First-principles data

TPSS predicts that the (11$\bar{2}$0) face of MgZnO$_2$ (P3m1) (9.9 Å film) has an ionization energy of 5.74 eV.

HSE06 hybrid DFT predicts that the (111) face of vacancy-ordered double perovskite rubidium hexachloropalladate (22.7 Å film) has an ionization energy of 7.59 eV.